Calculated properties

- C49 TiSi2(001) surface, 3.6 Å thick layer: DFT-PBE E_vac − EF 4.28 eV; vs experimental value: TiSi2 (Fddd): work function 4.1 eV
- hexagonal CoNi [P-6m2]: DFT-PBEsol theoretical band gap 0.00 eV